Simulation summary

Formula, Symmetry, System, Theory, Remark, Result
V₂OH₄, "C2/m, No. 12", -, r²SCAN, -, V/N 7 Å3/atom
HfTaMn2, P4/mmm, "(110) surface, 6.5 Å film", PBEsol, -, calculated bandgap energy 0.0 eV
Ba5Co5O14, P-3m1, "La substituting for Ba (6-fold site), 1 in 5", PBEsol, -, ΔE_sub -1.9 eV
GaMo₂C, "R3m, No. 160", "(112̄0) facet, 6.0 Å thick", PBEsol, -, "near-Fermi-level density of states (DOS, window half-width ≈ 0.2 eV) 0.865 states/eV per atom"
AlB2-type ZrB2, P6/mmm, "Na substituting for Zr, 25% Na", TPSS, -, "near-Fermi-level density of states (DOS, window half-width ≈ 0.4 eV) 0.242 states/eV per atom"
Zn₅MgSSe₅, "Cm, No. 8", -, HISS, -, calculated largest energy gap near the Fermi level 3.124 eV; calculated energy gap between occupied and unoccupied states 3.124 eV
ordered inverse spinel TiMg₂O₄, -, "As on the Mg site (6-fold site), sublattice concentration 1/8", N12, -, M_tot per cell 1 μ_B; largest atomic spin magnetic moment 0.448 μ_B
HfAs, "Cmcm, No. 63", "(001) facet, 10.9 Å thick", BEEF-vdW, -, surface energy per unit area 1.9 J m⁻²
TiVZn6, P-6m2, -, PBEsol+DMFT, -, maximum dynamically screened moment of a d shell in the paramagnetic state 1.713 μ_B; instantaneous d-shell moment (maximum over sites) 2.636 μ_B
AlHfC₂, "P4/mmm, No. 123", "neutral Hf monovacancy, 32-atom host supercell, chemical potentials taken from the elemental phases", r²SCAN, -, E_form 8.6 eV
GaCuMg₄, "I422, No. 97", "Cd on the Mg site, sublattice concentration 1/16", r²SCAN, -, "near-Fermi-level density of states (DOS, window half-width ≈ 0.4 eV) 0.350 states/eV per atom"
ordered Cs₀.₇₅Rb₀.₂₅Br, "Cmmm, No. 65", "Cl on the Br site (next to 5 Cs and 1 Rb), sublattice concentration 1/16", HSE06, -, "cell length a 10.24 Å; b-axis lattice constant 14.50 Å; c-axis lattice parameter 5.117 Å; doped-site bond distance d_avg, averaged over the 6 nearest neighbours 3.547 Å; volumetric strain based on volume per atom -0.805 %"
Ni₄Rh, "I4/m, No. 87", "(110) facet, 11.9 Å thick", PET-OMat-S (machine-learned potential), -, surface energy per unit area 2.4 J m⁻²
ReTl₂Cl₂Br₄, "C2/m, No. 12", -, r²SCAN, not the ground state, V/N 30 Å3/atom
fluorite-type SmH₂, -, "(111) facet, 9.4 Å thick", PBEsol, -, film thickness measured between the outermost atomic centers 7.944 Å; minimum nearest-neighbour distance 2.299 Å
HgNaSe, "C2/m, No. 12", "(010) facet, 13.4 Å thick", HSE06, -, surface energy per unit area 0.2 J m⁻²